DFT results

| Formula | System | Theory | Remark | Initial-state contribution to the In 1s binding energy shift from the average over In atoms in the defect-free film [eV] | In 1s binding energy shift without final-state effects, relative to the same atom in the absence of the defect [eV] |
|---|---|---|---|---|---|
| a-InGaZnO$_4$ cooled at a rate of 270 × 10¹² K/s | In atom (bonded to 6 O; 2.86 Å from the defect) at interstitial H (charge -1; as a hydroxyl; nearest metals Zn at 2.5 Å, Ga at 2.6 Å, Zn at 2.6 Å, Ga at 2.8 Å and In at 2.8 Å) | DFT (r2SCAN) | not checked against measurements; a learned potential made the glass; it may ionize in a larger cell; metals trap two of the electrons, and in HSE06 such forms are almost never as stable as charge +1; without the cell's charged background, about 0.2 eV higher per unit of positive charge; with the core hole its sign may differ | -0.05 | 0.00 |